Relaxed structures from a DFT study of the reaction O-Al(NMe2)2* + H2O → O-Al(NMe2)(OH)* + HNMe2 (co-reactant's ligand exchange; following O-H* + Al(NMe2)3 → O-Al(NMe2)2* + HNMe2; the grafted Al is bonded to one O and one OH of the surface) on α-cristobalite SiO2(101) with 4.9 single silanols per nm²

They can include metastable forms, forms that only their symmetry keeps from distorting, and reference structures, such as a clean host or a free molecule. Many lattices were held, and may come from another functional. Learned potentials proposed many of the starting structures, and made any amorphous part.

A slab (1 Al, 4 C, 29 H, 2 N, 65 O and 32 Si atoms), relaxed in r2SCAN+rVV10 with the first 40 atoms held:
133
Lattice="12.8567 0 0 -2.0524 12.6918 0 0 0 25" pbc="T T F"
H 7.08 2.814 6
H 3.353 5.987 6
H -0.375 9.16 6
H 8.755 12.333 6
H 1.73 0.184 6.474
H 10.859 3.357 6.474
H 7.132 6.53 6.474
H 3.405 9.703 6.474
O 5.86 1.102 7.332
O 2.133 4.275 7.332
O 11.262 7.448 7.332
O 7.535 10.621 7.332
Si 6.589 2.542 7.355
Si 2.862 5.715 7.355
Si -0.866 8.888 7.355
Si 8.264 12.061 7.355
Si 2.254 0.295 7.843
O 9.267 0.518 7.774
Si 11.383 3.467 7.843
O 5.539 3.691 7.774
Si 7.656 6.64 7.843
O 1.812 6.864 7.774
Si 3.929 9.813 7.843
O 10.941 10.037 7.774
O 0 2.816 7.898
O 9.129 5.989 7.898
O 5.402 9.162 7.898
O 1.675 12.335 7.898
Si 5.232 0.017 8.345
O 2.383 1.84 8.29
Si 1.505 3.19 8.345
O 11.512 5.013 8.29
Si 10.634 6.363 8.345
O 7.785 8.186 8.29
Si 6.907 9.536 8.345
O 4.058 11.358 8.29
O 7.806 2.577 8.414
O 4.078 5.75 8.414
O 0.351 8.923 8.414
O 9.481 12.096 8.414
Si 5.381 4.895 8.85
Si 10.773 11.236 8.846
Si 9.108 1.72 8.851
O 10.409 2.677 8.865
O 6.682 5.851 8.865
Si 1.65 8.065 8.857
O 2.954 9.02 8.865
O -0.774 12.187 8.869
O 5.245 0.644 9.834
O 1.542 3.804 9.837
O 10.68 7.009 9.82
O 6.916 10.188 9.824
O 10.497 10.646 10.321
O 8.934 1.143 10.352
O 5.209 4.324 10.351
O 1.464 7.482 10.353
O 9.264 5.294 11.202
O 5.508 8.488 11.23
Si 4.599 0.38 11.29
O 0.118 2.114 11.263
Si 0.897 3.535 11.289
Si 10.024 6.724 11.259
Si 6.288 9.906 11.279
O 1.788 11.648 11.271
O -0.13 4.736 11.627
O 8.978 7.902 11.609
O 3.582 1.584 11.656
O 5.259 11.086 11.688
Si 11.072 10.787 11.824
Si 9.449 1.339 11.877
Si 5.712 4.53 11.877
Si 1.951 7.682 11.888
O -0.319 10.132 11.886
O 10.911 0.703 12.107
O 7.186 3.914 12.109
O 3.43 7.07 12.107
O 9.568 2.9 12.275
O 5.82 6.091 12.279
O 2.057 9.237 12.294
O -1.635 12.341 12.25
O 5.793 0.43 12.392
Si 12.468 1.045 12.379
O 2.056 3.557 12.42
Si 8.735 4.28 12.357
O 11.182 6.741 12.388
Si 4.969 7.461 12.371
O 7.471 9.921 12.381
Si 1.168 10.593 12.353
Si 8.771 9.033 12.75
O 8.39 0.569 12.83
Si 3.406 2.741 12.781
O 4.674 3.737 12.825
Si -0.356 5.877 12.755
O 0.918 6.867 12.838
O 10.064 10.005 12.828
Si 5.066 12.274 12.762
O -0.11 1.698 13.842
O 8.953 4.992 13.81
O 5.16 8.169 13.828
O 1.173 11.241 13.791
H 9.858 4.948 14.155
O -0.718 5.173 14.181
H 6.061 8.154 14.183
O 8.418 8.322 14.172
O 3.312 2.104 14.273
H 8.733 7.418 14.297
O 4.799 11.675 14.269
H 0.543 1.236 14.411
H -0.285 4.334 14.377
H 4.767 10.714 14.362
H 2.558 1.506 14.554
H -1.513 11.462 14.872
H 4.503 1.082 14.972
H 3.498 12.542 15.108
H 1.195 8.906 15.233
Al 1.214 11.779 15.418
O 4.728 0.257 15.478
N 1.817 0.264 15.684
C -1.426 12.081 15.769
H 10.506 12.667 15.863
C 1.394 9.064 16.297
H 2.308 8.5 16.547
N 1.539 10.474 16.59
H -1.374 11.411 16.641
C 1.863 1.101 16.892
H 2.756 1.731 16.891
H 0.987 1.763 16.94
H 0.567 8.603 16.864
H 1.865 0.502 17.815
C 1.819 10.711 17.989
H 1.953 11.78 18.187
H 2.742 10.203 18.312
H 1.009 10.351 18.647

A slab (1 Al, 4 C, 29 H, 2 N, 65 O and 32 Si atoms), relaxed in r2SCAN+rVV10 with the first 40 atoms held:
133
Lattice="12.8567 0 0 -2.0524 12.6918 0 0 0 25" pbc="T T F"
H 7.08 2.814 6
H 3.353 5.987 6
H -0.375 9.16 6
H 8.755 12.333 6
H 1.73 0.184 6.474
H 10.859 3.357 6.474
H 7.132 6.53 6.474
H 3.405 9.703 6.474
O 5.86 1.102 7.332
O 2.133 4.275 7.332
O 11.262 7.448 7.332
O 7.535 10.621 7.332
Si 6.589 2.542 7.355
Si 2.862 5.715 7.355
Si -0.866 8.888 7.355
Si 8.264 12.061 7.355
Si 2.254 0.295 7.843
O 9.267 0.518 7.774
Si 11.383 3.467 7.843
O 5.539 3.691 7.774
Si 7.656 6.64 7.843
O 1.812 6.864 7.774
Si 3.929 9.813 7.843
O 10.941 10.037 7.774
O 0 2.816 7.898
O 9.129 5.989 7.898
O 5.402 9.162 7.898
O 1.675 12.335 7.898
Si 5.232 0.017 8.345
O 2.383 1.84 8.29
Si 1.505 3.19 8.345
O 11.512 5.013 8.29
Si 10.634 6.363 8.345
O 7.785 8.186 8.29
Si 6.907 9.536 8.345
O 4.058 11.358 8.29
O 7.806 2.577 8.414
O 4.078 5.75 8.414
O 0.351 8.923 8.414
O 9.481 12.096 8.414
Si 9.106 1.72 8.847
Si 10.774 11.236 8.848
O 10.411 2.674 8.865
Si 5.381 4.893 8.852
O 6.682 5.85 8.865
Si 1.65 8.066 8.851
O 2.956 9.017 8.866
O -0.776 12.189 8.87
O 5.247 0.658 9.827
O 1.546 3.799 9.841
O 10.692 7.018 9.817
O 6.921 10.162 9.834
O 8.913 1.144 10.341
O 1.45 7.485 10.347
O 10.51 10.653 10.329
O 5.21 4.321 10.355
O 9.296 5.285 11.186
Si 4.639 0.387 11.299
O 0.174 2.116 11.328
Si 0.94 3.543 11.308
Si 10.039 6.721 11.254
O 5.527 8.509 11.322
Si 6.314 9.926 11.308
O 1.822 11.653 11.261
O -0.096 4.736 11.649
O 8.987 7.887 11.617
O 3.607 1.577 11.683
O 5.318 11.129 11.689
Si 11.094 10.779 11.83
Si 9.45 1.332 11.855
Si 5.737 4.522 11.874
Si 1.963 7.681 11.87
O -0.286 10.144 11.875
O 10.915 0.668 12.022
O 7.216 3.911 12.081
O 3.43 7.036 12.066
O 9.611 2.894 12.249
Si 8.765 4.266 12.335
O 5.832 6.083 12.275
O 2.084 9.233 12.292
Si 1.203 10.603 12.337
O -1.638 12.329 12.287
O 5.832 0.434 12.385
Si 12.45 1.022 12.363
O 2.107 3.577 12.427
O 11.199 6.738 12.384
Si 4.957 7.437 12.394
O 7.515 9.928 12.393
O 8.423 0.591 12.842
Si 3.447 2.739 12.802
O 4.722 3.724 12.843
Si -0.336 5.889 12.759
O 0.932 6.889 12.843
Si 8.799 9.021 12.76
O 10.108 9.974 12.835
Si 5.096 12.277 12.814
O -0.199 1.688 13.849
O 8.974 4.979 13.791
O 1.201 11.24 13.785
O 5.019 8.051 13.904
H 9.879 4.949 14.135
O -0.682 5.207 14.202
H 5.891 8.323 14.217
O 8.473 8.31 14.187
O 3.316 2.129 14.307
H 8.689 7.372 14.26
O 4.878 11.613 14.261
H -0.227 4.384 14.411
H 2.502 1.65 14.499
H 12.416 1.131 14.596
H 1.368 8.63 14.802
H 4.237 12.129 14.843
H 3.451 9.823 14.877
H -1.079 10.85 15.2
H 4.812 0.909 15.376
Al 1.728 11.517 15.4
O 5.039 0.01 15.642
H 2.611 7.767 15.732
C 1.984 8.662 15.699
N 2.823 9.883 15.687
C -1.009 11.238 16.22
H -1.752 12.052 16.322
N 0.329 11.701 16.506
H 1.335 8.694 16.576
H 4.349 10.8 16.816
C 3.687 9.94 16.888
H -1.34 10.441 16.909
H 4.278 9.023 16.974
H 3.053 10.043 17.772
C 0.436 12.261 17.835
H 1.789 0.411 17.98
H 1.446 12.641 18.013
H 0.205 11.522 18.622

A slab (1 Al, 4 C, 29 H, 2 N, 65 O and 32 Si atoms), relaxed in r2SCAN+rVV10 with the first 40 atoms held:
133
Lattice="12.8567 0 0 -2.0524 12.6918 0 0 0 25" pbc="T T F"
H 7.08 2.814 6
H 3.353 5.987 6
H -0.375 9.16 6
H 8.755 12.333 6
H 1.73 0.184 6.474
H 10.859 3.357 6.474
H 7.132 6.53 6.474
H 3.405 9.703 6.474
O 5.86 1.102 7.332
O 2.133 4.275 7.332
O 11.262 7.448 7.332
O 7.535 10.621 7.332
Si 6.589 2.542 7.355
Si 2.862 5.715 7.355
Si -0.866 8.888 7.355
Si 8.264 12.061 7.355
Si 2.254 0.294 7.843
O 9.266 0.518 7.774
Si 11.383 3.467 7.843
O 5.539 3.691 7.774
Si 7.656 6.64 7.843
O 1.812 6.864 7.774
Si 3.929 9.813 7.843
O 10.942 10.037 7.774
O 0 2.816 7.898
O 9.129 5.989 7.898
O 5.402 9.162 7.898
O 1.675 12.335 7.898
Si 5.232 0.017 8.345
O 2.383 1.84 8.29
Si 1.505 3.19 8.345
O 11.512 5.013 8.29
Si 10.634 6.363 8.345
O 7.785 8.186 8.29
Si 6.907 9.536 8.345
O 4.058 11.358 8.29
O 7.806 2.577 8.414
O 4.078 5.75 8.414
O 0.351 8.923 8.414
O 9.48 12.096 8.414
Si 1.644 8.062 8.844
Si 10.784 11.239 8.849
Si 9.106 1.719 8.86
O 10.408 2.675 8.865
Si 5.378 4.893 8.857
O 6.68 5.851 8.865
O 2.954 9.011 8.87
O -0.774 12.198 8.866
O 5.256 0.701 9.8
O 1.55 3.829 9.826
O 10.667 7.016 9.82
O 6.896 10.134 9.85
O 1.376 7.45 10.311
O 10.612 10.656 10.346
O 8.94 1.153 10.369
O 5.198 4.337 10.364
Si 4.6 0.427 11.243
O 0.093 2.159 11.227
O 9.23 5.334 11.22
O 1.83 11.666 11.186
Si 0.895 3.567 11.271
Si 10.017 6.748 11.265
Si 6.297 9.936 11.336
O 5.514 8.526 11.435
O 3.552 1.596 11.614
O -0.127 4.774 11.607
O 8.998 7.948 11.632
O 5.303 11.158 11.69
Si 1.936 7.64 11.812
Si 9.428 1.366 11.904
Si 5.672 4.526 11.903
O 3.393 6.964 11.924
Si -1.705 10.872 11.86
O 7.158 3.929 12.124
O -0.233 10.258 12.076
O 10.9 0.753 12.158
O 2.115 9.2 12.17
O -1.615 12.436 12.239
O 5.789 0.496 12.337
O 9.542 2.935 12.279
O 5.77 6.08 12.34
Si 1.329 10.612 12.323
Si 12.457 1.117 12.373
O 2.036 3.569 12.415
Si 8.7 4.309 12.367
O 11.181 6.76 12.389
Si 4.86 7.417 12.428
O 7.521 9.981 12.405
Si -0.355 5.898 12.748
Si 8.841 9.108 12.746
Si 3.364 2.709 12.788
O 4.645 3.701 12.837
O 0.913 6.902 12.837
O 10.118 10.087 12.829
Si 5.033 12.322 12.79
O 8.381 0.6 12.874
O -0.14 1.788 13.839
O 8.914 5.025 13.822
O 1.667 11.218 13.757
O 4.715 7.974 13.939
H 0.78 1.753 14.145
O 3.05 2.031 14.216
H 9.823 5.005 14.157
O -0.696 5.186 14.175
O 8.611 8.443 14.224
O 4.637 11.687 14.218
H -0.338 4.301 14.315
H 8.62 7.478 14.273
H 5.429 8.502 14.384
H 3.683 1.389 14.662
Al 2.983 11.58 14.814
H 6.044 10.436 14.888
H 1.512 8.854 14.977
H 7.182 9.362 15.055
H 3.774 9.304 15.271
O 6.269 9.587 15.308
N 4.529 0.32 15.825
H 6.402 1.28 15.84
N 3.141 9.889 15.83
C 1.884 9.114 15.966
H 0.533 12.261 16.129
C 5.5 1.207 16.453
H 2.067 8.199 16.537
H 1.138 9.72 16.481
C 3.323 0.197 16.638
H 5.088 2.22 16.567
H 2.858 1.178 16.806
H 4.709 10.666 17.015
C 3.775 10.12 17.149
H 5.797 0.862 17.458
H 3.992 9.17 17.644
H 1.472 12.456 17.633
H 3.093 10.705 17.768

A slab (1 Al, 4 C, 27 H, 2 N, 64 O and 32 Si atoms), relaxed in r2SCAN+rVV10 with the first 40 atoms held:
130
Lattice="12.8567 0 0 -2.0524 12.6918 0 0 0 25" pbc="T T F"
H 7.08 2.814 6
H 3.353 5.987 6
H -0.375 9.16 6
H 8.755 12.333 6
H 1.73 0.184 6.474
H 10.859 3.357 6.474
H 7.132 6.53 6.474
H 3.405 9.703 6.474
O 5.86 1.102 7.332
O 2.133 4.275 7.332
O 11.262 7.448 7.332
O 7.535 10.621 7.332
Si 6.589 2.542 7.355
Si 2.862 5.715 7.355
Si -0.866 8.888 7.355
Si 8.264 12.061 7.355
Si 2.254 0.295 7.843
O 9.267 0.518 7.774
Si 11.383 3.467 7.843
O 5.539 3.691 7.774
Si 7.656 6.64 7.843
O 1.812 6.864 7.774
Si 3.929 9.813 7.843
O 10.941 10.037 7.774
O 0 2.816 7.898
O 9.129 5.989 7.898
O 5.402 9.162 7.898
O 1.675 12.335 7.898
Si 5.232 0.017 8.345
O 2.383 1.84 8.29
Si 1.505 3.19 8.345
O 11.512 5.013 8.29
Si 10.634 6.363 8.345
O 7.785 8.186 8.29
Si 6.907 9.536 8.345
O 4.058 11.358 8.29
O 7.806 2.577 8.414
O 4.078 5.75 8.414
O 0.351 8.923 8.414
O 9.481 12.096 8.414
Si 1.644 8.061 8.844
Si 9.107 1.721 8.853
O 10.409 2.675 8.866
Si 5.378 4.898 8.865
O 6.686 5.845 8.862
O 2.952 9.014 8.868
Si 10.781 11.238 8.85
O -0.774 12.194 8.864
O 5.255 0.667 9.821
O 1.548 3.812 9.835
O 10.645 7.009 9.823
O 6.955 10.144 9.837
O 1.386 7.43 10.306
O 10.581 10.655 10.341
O 8.926 1.149 10.36
O 5.183 4.407 10.394
Si 4.545 0.412 11.245
O 0.064 2.161 11.232
O 9.203 5.335 11.237
O 1.719 11.687 11.186
Si 0.879 3.563 11.279
Si 9.983 6.757 11.268
O 5.483 8.47 11.254
Si 6.296 9.865 11.276
O 3.573 1.635 11.609
O -0.134 4.78 11.602
O 8.963 7.958 11.623
O 5.272 11.098 11.568
Si 1.895 7.657 11.82
Si 9.406 1.372 11.893
Si 5.628 4.598 11.947
Si 11.079 10.865 11.869
O 3.359 7.012 12.008
O 2.063 9.228 12.126
O -0.315 10.228 12.087
O 10.871 0.769 12.169
O 7.107 3.986 12.162
O -1.653 12.433 12.234
O 9.463 2.929 12.293
Si 1.238 10.611 12.321
O 5.737 0.402 12.364
Si 12.434 1.119 12.38
O 2.004 3.544 12.442
Si 8.659 4.33 12.393
O 5.714 6.143 12.44
O 11.15 6.758 12.385
Si 4.841 7.512 12.412
O 7.422 9.901 12.433
Si 5.031 12.271 12.628
Si -0.388 5.899 12.746
O 8.344 0.548 12.825
Si 3.353 2.716 12.812
O 0.869 6.918 12.831
Si 8.783 9.076 12.792
O 10.014 10.121 12.825
O 4.598 3.751 12.858
O -0.167 1.784 13.846
O 8.876 5.022 13.85
O 4.91 8.355 13.793
O 1.583 11.209 13.751
H 5.063 10.588 14.143
O 4.649 11.472 14.07
H 0.742 1.721 14.177
O 3.089 1.986 14.221
H 9.789 5.085 14.167
O -0.725 5.176 14.166
H -0.371 4.29 14.305
H 8.359 7.491 14.306
O 8.679 8.398 14.253
H 4.152 8.718 14.348
H 3.734 1.319 14.623
Al 2.892 11.345 14.86
H 1.391 8.831 15.009
H 6.558 1.23 15.218
N 3.236 9.681 15.584
N 4.734 0.272 15.693
H 2.486 7.713 15.835
C 2.128 8.752 15.811
C 5.838 1.162 16.039
H 5.465 2.178 16.226
H 5.022 10.304 16.545
H 0.847 12.29 16.497
H 4.642 8.589 16.743
C 4.199 9.593 16.684
C 3.739 0.248 16.769
H 1.614 8.938 16.767
H 6.383 0.841 16.941
H 3.331 1.252 16.946
H 3.738 9.808 17.66
H 2.104 12.58 17.723

A slab (1 Al, 2 C, 22 H, 1 N, 65 O and 32 Si atoms), relaxed in r2SCAN+rVV10 with the first 40 atoms held:
123
Lattice="12.8567 0 0 -2.0524 12.6918 0 0 0 25" pbc="T T F"
H 7.08 2.814 6
H 3.353 5.987 6
H -0.375 9.16 6
H 8.755 12.333 6
H 1.73 0.184 6.474
H 10.859 3.357 6.474
H 7.132 6.53 6.474
H 3.405 9.703 6.474
O 5.86 1.102 7.332
O 2.133 4.275 7.332
O 11.262 7.448 7.332
O 7.535 10.621 7.332
Si 6.589 2.542 7.355
Si 2.862 5.715 7.355
Si -0.866 8.888 7.355
Si 8.264 12.061 7.355
Si 2.254 0.295 7.843
O 9.267 0.518 7.774
Si 11.383 3.467 7.843
O 5.539 3.691 7.774
Si 7.656 6.64 7.843
O 1.812 6.864 7.774
Si 3.929 9.813 7.843
O 10.941 10.037 7.774
O 0 2.816 7.898
O 9.129 5.989 7.898
O 5.402 9.162 7.898
O 1.675 12.335 7.898
Si 5.232 0.017 8.345
O 2.383 1.84 8.29
Si 1.505 3.19 8.345
O 11.512 5.013 8.29
Si 10.634 6.363 8.345
O 7.785 8.186 8.29
Si 6.907 9.536 8.345
O 4.058 11.358 8.29
O 7.806 2.577 8.414
O 4.078 5.75 8.414
O 0.351 8.923 8.414
O 9.481 12.096 8.414
Si 9.107 1.719 8.855
O 10.408 2.675 8.867
Si 5.379 4.894 8.855
O 6.681 5.85 8.864
Si 1.651 8.063 8.851
O 2.953 9.021 8.865
Si 10.782 11.237 8.855
O -0.775 12.195 8.865
O 5.22 0.679 9.816
O 1.521 3.831 9.824
O 10.651 7.008 9.823
O 6.932 10.189 9.82
O 1.461 7.457 10.336
O 10.592 10.652 10.349
O 8.925 1.148 10.363
O 5.194 4.338 10.361
O 9.187 5.35 11.238
O 5.449 8.528 11.211
O 1.685 11.74 11.237
Si 4.519 0.462 11.253
O 0.047 2.192 11.252
Si 0.842 3.606 11.266
Si 9.971 6.77 11.261
Si 6.252 9.931 11.25
O 3.546 1.69 11.615
O -0.175 4.826 11.577
O 8.949 7.979 11.586
O 5.225 11.142 11.582
Si 9.396 1.369 11.901
Si 5.648 4.562 11.902
Si 1.921 7.715 11.868
Si 11.067 10.87 11.887
O 3.392 7.106 12.146
O 10.86 0.771 12.186
O 7.119 3.952 12.166
O 2.05 9.288 12.171
O -0.325 10.258 12.152
O -1.683 12.441 12.237
O 5.728 0.48 12.346
O 9.48 2.932 12.282
O 5.777 6.132 12.277
Si 12.421 1.137 12.394
O 1.987 3.644 12.404
Si 8.667 4.324 12.389
O 11.124 6.797 12.396
Si 4.933 7.503 12.369
O 7.398 9.962 12.39
Si 1.226 10.668 12.386
Si -0.4 5.94 12.734
Si 8.727 9.098 12.739
Si 4.986 12.311 12.658
O 8.329 0.56 12.838
Si 3.314 2.794 12.795
O 4.589 3.797 12.847
O 0.862 6.947 12.826
O 9.994 10.096 12.828
O 8.918 5.017 13.844
O 5.168 8.246 13.809
O 1.569 11.28 13.811
O -0.167 1.796 13.858
O 4.554 11.536 14.09
H 0.751 1.758 14.174
O 2.971 2.118 14.212
H 9.832 4.981 14.164
O -0.749 5.212 14.151
H 6.069 8.179 14.16
O 8.365 8.374 14.154
H 4.884 10.626 14.214
H -0.313 4.373 14.342
H 8.739 7.5 14.315
H 3.637 1.543 14.683
Al 2.8 11.573 14.979
O 4.733 0.556 15.42
H 1.5 9.059 15.462
H 2.948 8.132 15.892
N 3.116 10.234 16.11
H 5.09 0.91 16.234
C 2.339 9.012 16.161
H 4.917 9.357 16.808
C 4.238 10.202 17.021
H 4.83 11.122 16.953
H 1.928 8.831 17.166
H 3.922 10.096 18.071

A slab (1 Al, 2 C, 22 H, 1 N, 65 O and 32 Si atoms), relaxed in r2SCAN+rVV10 with the first 40 atoms held:
123
Lattice="12.8567 0 0 -2.0524 12.6918 0 0 0 25" pbc="T T F"
H 7.08 2.814 6
H 3.353 5.987 6
H -0.375 9.16 6
H 8.755 12.333 6
H 1.73 0.184 6.474
H 10.859 3.357 6.474
H 7.132 6.53 6.474
H 3.405 9.703 6.474
O 5.86 1.102 7.332
O 2.133 4.275 7.332
O 11.262 7.448 7.332
O 7.535 10.621 7.332
Si 6.589 2.542 7.355
Si 2.862 5.715 7.355
Si -0.866 8.888 7.355
Si 8.264 12.061 7.355
Si 2.254 0.295 7.843
O 9.267 0.518 7.774
Si 11.383 3.467 7.843
O 5.539 3.691 7.774
Si 7.656 6.64 7.843
O 1.812 6.864 7.774
Si 3.929 9.813 7.843
O 10.941 10.037 7.774
O 0 2.816 7.898
O 9.129 5.989 7.898
O 5.402 9.162 7.898
O 1.675 12.335 7.898
Si 5.232 0.017 8.345
O 2.383 1.84 8.29
Si 1.505 3.19 8.345
O 11.512 5.013 8.29
Si 10.634 6.363 8.345
O 7.785 8.186 8.29
Si 6.907 9.536 8.345
O 4.058 11.358 8.29
O 7.806 2.577 8.414
O 4.078 5.75 8.414
O 0.351 8.923 8.414
O 9.481 12.096 8.414
Si 1.651 8.062 8.848
Si 9.112 1.722 8.852
O 10.405 2.683 8.864
Si 5.376 4.891 8.859
O 6.678 5.85 8.862
O 2.951 9.023 8.864
Si 10.783 11.236 8.854
O -0.775 12.194 8.863
O 5.229 0.667 9.822
O 1.505 3.871 9.798
O 10.643 7.015 9.821
O 6.905 10.188 9.825
O 1.46 7.447 10.326
O 10.606 10.641 10.346
O 8.975 1.146 10.365
O 5.189 4.322 10.358
Si 4.476 0.534 11.244
Si 0.832 3.682 11.246
O 9.102 5.434 11.241
O 0.033 2.267 11.255
Si 9.94 6.821 11.253
O 5.408 8.577 11.265
Si 6.227 9.968 11.266
O 1.636 11.814 11.281
O 3.536 1.793 11.535
O -0.2 4.902 11.527
O 8.95 8.065 11.556
O 5.218 11.204 11.596
Si 9.432 1.438 11.897
Si 5.608 4.557 11.909
Si 1.9 7.739 11.856
Si 11.06 10.916 11.882
O 2.031 9.323 12.104
O 9.482 3.011 12.219
O 7.087 3.958 12.191
O 5.748 6.14 12.232
O 3.361 7.132 12.175
O -0.344 10.3 12.205
O -1.687 12.493 12.166
O 10.883 0.867 12.284
O 5.682 0.528 12.364
Si 12.469 1.206 12.417
O 1.99 3.767 12.353
Si 8.628 4.374 12.379
O 11.076 6.825 12.406
Si 4.909 7.506 12.391
O 7.375 10.013 12.405
Si 1.216 10.692 12.389
Si 4.985 12.41 12.623
Si -0.428 5.982 12.713
Si 8.718 9.159 12.73
O 8.321 0.657 12.818
Si 3.247 2.817 12.807
O 0.817 7.014 12.818
O 9.97 10.173 12.832
O 4.56 3.808 12.87
O 8.895 5.03 13.849
O 1.62 11.225 13.839
O 0.005 1.82 13.864
O 5.153 8.173 13.86
H 0.976 1.848 14.062
O 2.879 2.049 14.126
O -0.749 5.224 14.12
O 8.374 8.413 14.137
O 4.569 11.731 14.125
H 9.815 4.992 14.151
H 6.065 8.139 14.182
H -0.276 4.403 14.305
H 8.778 7.552 14.299
H 5.125 11.034 14.508
H 6.152 1.822 14.712
H 3.847 1.233 14.856
Al 2.848 11.656 14.936
N 4.55 0.728 15.552
C 5.691 1.659 15.688
H 5.332 2.625 16.053
O 3.294 10.645 16.231
H 3.028 9.732 16.326
H 6.436 1.264 16.383
H 2.896 0.033 16.669
C 3.778 0.66 16.819
H 3.442 1.664 17.091
H 4.387 0.235 17.618

A slab (1 Al, 2 C, 22 H, 1 N, 65 O and 32 Si atoms), relaxed in r2SCAN+rVV10 with the first 40 atoms held:
123
Lattice="12.8567 0 0 -2.0524 12.6918 0 0 0 25" pbc="T T F"
H 7.08 2.814 6
H 3.353 5.987 6
H -0.375 9.16 6
H 8.755 12.333 6
H 1.73 0.184 6.474
H 10.859 3.357 6.474
H 7.132 6.53 6.474
H 3.405 9.703 6.474
O 5.86 1.102 7.332
O 2.133 4.275 7.332
O 11.262 7.448 7.332
O 7.535 10.621 7.332
Si 6.589 2.542 7.355
Si 2.862 5.715 7.355
Si -0.866 8.888 7.355
Si 8.264 12.061 7.355
Si 2.254 0.294 7.843
O 9.266 0.518 7.774
Si 11.383 3.467 7.843
O 5.539 3.691 7.774
Si 7.656 6.64 7.843
O 1.812 6.864 7.774
Si 3.929 9.813 7.843
O 10.942 10.037 7.774
O 0 2.816 7.898
O 9.129 5.989 7.898
O 5.402 9.162 7.898
O 1.675 12.335 7.898
Si 5.232 0.017 8.345
O 2.383 1.84 8.29
Si 1.505 3.19 8.345
O 11.512 5.013 8.29
Si 10.634 6.363 8.345
O 7.785 8.186 8.29
Si 6.907 9.536 8.345
O 4.058 11.358 8.29
O 7.806 2.577 8.414
O 4.078 5.75 8.414
O 0.351 8.923 8.414
O 9.48 12.096 8.414
Si 1.644 8.061 8.844
Si 9.107 1.72 8.854
O 10.409 2.673 8.868
Si 5.378 4.899 8.866
O 6.686 5.845 8.863
O 2.952 9.014 8.869
Si 10.782 11.238 8.852
O -0.775 12.196 8.865
O 5.249 0.669 9.823
O 1.545 3.814 9.834
O 10.647 7.007 9.823
O 6.97 10.144 9.836
O 1.381 7.431 10.305
O 10.589 10.658 10.344
O 8.918 1.15 10.36
O 5.183 4.414 10.398
O 0.059 2.161 11.229
O 9.209 5.329 11.238
O 5.491 8.464 11.239
O 1.714 11.684 11.18
Si 4.55 0.403 11.251
Si 0.871 3.564 11.275
Si 9.983 6.755 11.267
Si 6.302 9.86 11.27
O 3.578 1.622 11.637
O -0.142 4.779 11.602
O 8.961 7.954 11.62
O 5.278 11.093 11.551
Si 1.891 7.655 11.819
Si 9.395 1.364 11.895
Si 11.077 10.868 11.875
Si 5.626 4.607 11.952
O 3.357 7.013 12.002
O 2.057 9.226 12.13
O -0.315 10.238 12.109
O 10.863 0.764 12.162
O 7.105 3.997 12.171
O -1.659 12.437 12.242
O 9.451 2.92 12.302
Si 1.243 10.614 12.323
O 5.742 0.378 12.365
Si 12.423 1.121 12.378
O 2.001 3.548 12.433
Si 8.66 4.328 12.396
O 11.149 6.762 12.385
Si 4.838 7.521 12.403
O 7.42 9.892 12.436
O 5.707 6.15 12.451
Si 5.034 12.247 12.634
Si -0.392 5.899 12.746
O 8.342 0.532 12.829
Si 3.349 2.727 12.812
O 0.869 6.912 12.832
Si 8.783 9.069 12.792
O 10.01 10.119 12.824
O 4.595 3.757 12.861
O 1.615 11.218 13.746
O -0.19 1.798 13.841
O 4.892 8.396 13.767
O 8.889 5.025 13.851
H 5.06 10.495 14.054
O 4.67 11.396 14.052
H 0.71 1.723 14.191
O 3.046 2.033 14.239
H 9.804 5.076 14.162
O -0.734 5.178 14.166
O 8.681 8.382 14.249
H -0.378 4.292 14.309
H 8.424 7.454 14.292
H 4.126 8.713 14.351
H 3.67 1.413 14.672
Al 2.918 11.285 14.861
H 1.353 8.84 15.025
O 4.791 0.142 15.602
N 3.237 9.618 15.576
H 2.424 7.676 15.819
C 2.099 8.726 15.813
H 5.373 0.511 16.265
H 5.075 10.144 16.494
H 4.615 8.451 16.688
C 4.221 9.475 16.651
H 1.61 8.921 16.779
H 3.794 9.701 17.639
